Simulation summary

Calculations on BiAgO2 (C2/m) with r²SCAN shifted to the HSE06 gap yield a long-wavelength limit of the optical refractive index n∞ of 2.31, a high-frequency relative permittivity of 5.36, an optical constant n at 589 nm of 2.45, a birefringence in the long-wavelength limit of 0.176, a double refraction for 589 nm light of 0.224 and a direct absorption onset at α = 1 μm⁻¹ of 3.26 eV.

Calculations on Sr5Sb2O2 (Ima2) with r²SCAN+rVV10 shifted to the HSE06 gap yield a long-wavelength limit of the optical refractive index n∞ of 2.51, a high-frequency relative permittivity of 6.31, an optical constant n at 589 nm of 3.14, a birefringence in the long-wavelength limit of 0.033, a double refraction for 589 nm light of 0.106 and a direct absorption onset at α = 1 μm⁻¹ of 2.04 eV.

Calculations on BaCo(AsO4)2 (R-3) with r²SCAN+U shifted to the HSE06 gap yield a long-wavelength limit of the optical refractive index n∞ of 2.11, a high-frequency relative permittivity of 4.43, an optical constant n at 589 nm of 2.25, a birefringence in the long-wavelength limit of 0.030, a double refraction for 589 nm light of 0.036 and an Abbe's number of 7.7.

Calculations on SrPdO2 (Cmcm) with r²SCAN shifted to the HSE06 gap yield a long-wavelength limit of the optical refractive index n∞ of 2.16, a high-frequency relative permittivity of 4.66, an optical constant n at 589 nm of 2.26, a birefringence in the long-wavelength limit of 0.301, a double refraction for 589 nm light of 0.378 and a direct absorption onset at α = 1 μm⁻¹ of 2.82 eV.

With r²SCAN+rVV10 shifted to the HSE06 gap, we obtain for PuPbCsCl6 (P1) a long-wavelength limit of the optical refractive index n∞ of 1.76, a high-frequency relative permittivity of 3.10, an optical constant n at 589 nm of 1.78, a birefringence in the long-wavelength limit of 0.059, a double refraction for 589 nm light of 0.064 and an Abbe's number of 45.

Calculations on K3Sr2Cl7 (I4/mmm) with r²SCAN+rVV10 shifted to the HSE06 gap yield a long-wavelength limit of the optical refractive index n∞ of 1.55, a high-frequency relative permittivity of 2.40, an optical constant n at 589 nm of 1.57, a birefringence in the long-wavelength limit of 0.005, a double refraction for 589 nm light of 0.005 and an Abbe's number of 44.

Calculations on BiTb3Rb4S8 (R-3m) with r²SCAN+rVV10 shifted to the HSE06 gap yield a long-wavelength limit of the optical refractive index n∞ of 2.27, a high-frequency relative permittivity of 5.14, an optical constant n at 589 nm of 2.39, a birefringence in the long-wavelength limit of 0.131, a double refraction for 589 nm light of 0.169 and an Abbe's number of 14.

Calculations on monoclinic Bi5O7I with r²SCAN shifted to the HSE06 gap + spin-orbit coupling yield a long-wavelength limit of the optical refractive index n∞ of 2.43, a high-frequency relative permittivity of 5.90, an optical constant n at 589 nm of 2.57, a birefringence in the long-wavelength limit of 0.133, a double refraction for 589 nm light of 0.172 and an Abbe's number of 13.